First-principles data

A sheet of Ga2TeSe (P3m1) (3 layers) was studied in PBEsol+D3(BJ) (remark: doubtful), where its EA equals 3.85 eV.
the α-LiGaO2 (11-20) surface (R-3m) (film 5.8 angstroms in thickness) was studied in PBE, where its ionization energy equals 5.97 eV.
Within PBEsol, the 2H-GaSb (10-10) surface (film 3.7 angstroms in thickness) is found to have an EA of 3.78 eV. When GaSb (F-43m) is measured, the electron affinity is 4.08 eV.
In3Ga3As2PSb3 (Pm) was studied in SevenNet-0 (machine-learned potential), where its ΔE_f equals -0.18 eV per atom.